BiGeTe3 (space group R-3), (0001) surface
functional: r²SCAN+D4
ionization potential (IP): 5.25 eV

(111) LaAsTe surface (space group Pnma, no. 62)
functional: r²SCAN+D4
ionization potential (IP): 4.15 eV

potassium lithium phosphide KLi₂P (space group Pmmn, no. 59), (001) surface plane
functional: r²SCAN
ionization potential (IP): 1.90 eV

barium zinc arsenide Ba₂ZnAs₂ (space group Ibam, no. 72), (010) surface plane
functional: r²SCAN+rVV10
ionization potential (IP): 2.77 eV

(100) GaPO₄ surface (space group I4̄, no. 82)
functional: r²SCAN
ionization potential (IP): 8.87 eV

strontium palladium oxide Sr₄PdO₆ (space group R3̄c, no. 167), (112̄0) surface plane
functional: r²SCAN
ionization potential (IP): 3.58 eV

barium sulfide Ba₂S₃ (space group I4₁md, no. 109), (100) surface plane
functional: r²SCAN
ionization potential (IP): 4.23 eV

Ba2GeP2 (space group P21/c), (11-1) surface
functional: r²SCAN+rVV10
ionization potential (IP): 2.95 eV